DFT results

Q: What does r2SCAN+rVV10 give for a freestanding (001)-oriented tetragonal Hf0.5Zr0.5O2 (P42/nmc) thin film with a thickness of 5 cation layers (clean slab, Hf and Zr on alternating planes, indexed to a 3.6 × 3.6 × 5.2 Å bulk cell) (remark: not checked against measurements)?
A: The mean bond length of O bound to 2 cations (at the surface) is 2.02 Å, the mean Bader charge of O bound to 2 cations (at the surface) is -1.27 e, the mean bond length of O bound to 4 cations (at the surface) is 2.25 Å and the mean Bader charge of O bound to 4 cations (at the surface) is -1.33 e.

Q: What does DD-RSH-CAM give for Pt_{B} in h-BN in P63/mmc (remark: spin-orbit coupling matters here, and is left out; less sure for a partly filled d or f shell)?
A: The transition level above valence band (-2/-3) is 5.99 eV and the transition level below conduction band (-2/-3) is 0.74 eV.